formula; system; theory; remark; passivation reaction energy (negative if exothermic) exchanging atoms with H2 molecules (Fermi level at mid-gap of amorphous InGaZnO4) [eV]
O vacancy with added H near the amorphous SiO2/amorphous InGaZnO4 interface (model 2); 2.1 Å into the amorphous InGaZnO4 from interface 2; HISS; "one site in one model; a lower structure may be missing; the passivant doesn't stay bonded at the defect; its depth differs with its charge; not checked against measurements"; -1.62